* CoSnTeO6 (space group P-31c): r2SCAN+U per-atom electron population of the occupied Te(5s) states 0.7, occupied Te 5s band center relative to the valence band maximum -9.75 eV, per-atom electron population of the occupied Te(5p) states 1.2, occupied Te 5p band center relative to the valence band maximum -5.56 eV, per-atom electron population of the occupied O(2p) states 5.0, occupied O 2p band center relative to the valence band maximum -2.79 eV
* Cs7Cu6F19 (space group P21/c): r2SCAN+U per-atom electron population of the occupied Cs(5p) states 6.0, occupied Cs 5p band center relative to the valence band maximum -5.53 eV, per-atom electron population of the occupied Cu(3d) states 9.1, occupied Cu 3d band center relative to the valence band maximum -2.73 eV, per-atom electron population of the occupied F(2p) states 5.8, occupied F 2p band center relative to the valence band maximum -2.38 eV
* TaRhGa (space group P63/mmc): r2SCAN meta-GGA per-atom electron population of the occupied Ta(5d) states 3.9, barycentre of the filled part of the Ta 5d band referenced to the Fermi energy -2.96 eV, per-atom electron population of the occupied Rh(4d) states 8.3, barycentre of the filled part of the Rh 4d band referenced to the Fermi energy -3.31 eV, per-atom electron population of the occupied Ga(4s) states 1.1, barycentre of the filled part of the Ga 4s band referenced to the Fermi energy -8.02 eV
* La4SiBiTe2 (space group P2/m): r2SCAN+rVV10 per-atom electron population of the occupied La(5d) states 2.0, per-atom electron population of the occupied La(4f) states 0.2, barycentre of the filled part of the La 4f band referenced to the Fermi energy -1.87 eV, per-atom electron population of the occupied Si(3p) states 3.1, barycentre of the filled part of the Si 3p band referenced to the Fermi energy -1.33 eV, per-atom electron population of the occupied Bi(6s) states 1.5
* Pt7CuBi2Sb2 (space group I4/mmm): r2SCAN meta-GGA per-atom electron population of the occupied Pt(5d) states 9.1, barycentre of the filled part of the Pt 5d band referenced to the Fermi energy -3.32 eV, per-atom electron population of the occupied Cu(3d) states 9.7, barycentre of the filled part of the Cu 3d band referenced to the Fermi energy -2.21 eV, per-atom electron population of the occupied Bi(6s) states 1.9, barycentre of the filled part of the Bi 6s band referenced to the Fermi energy -11.09 eV
* AgGeTaO5 (space group C2/c): r2SCAN meta-GGA per-atom electron population of the occupied Ta(5d) states 2.3, occupied Ta 5d band center relative to the valence band maximum -4.84 eV, per-atom electron population of the occupied O(2p) states 5.0, occupied O 2p band center relative to the valence band maximum -3.50 eV
* La2CoP (space group Amm2): r2SCAN meta-GGA per-atom electron population of the occupied P(3p) states 3.8, barycentre of the filled part of the P 3p band referenced to the Fermi energy -3.26 eV
* ScMgSn2 (space group I4/mmm): r2SCAN meta-GGA per-atom electron population of the occupied Sc(3d) states 2.1, barycentre of the filled part of the Sc 3d band referenced to the Fermi energy -1.65 eV, per-atom electron population of the occupied Sn(5s) states 1.5, barycentre of the filled part of the Sn 5s band referenced to the Fermi energy -7.57 eV, per-atom electron population of the occupied Sn(5p) states 3.1, barycentre of the filled part of the Sn 5p band referenced to the Fermi energy -3.21 eV